First-principles data

crystal & theory & average segregation energy per defect [eV] & volume expansion per unit boundary area [Å] \\
\hline
a Σ27(115) grain boundary in Co with B for its tight atom & r²SCAN & -1.76 & 0.386 \\